C6H6N2O2Te (P-1) was studied in DSH, where its theoretical smallest direct gap equals 4.305 eV.

ZrHfSnSe6 (P3m1) was studied in HSE12, where its theoretical smallest direct gap equals 1.868 eV.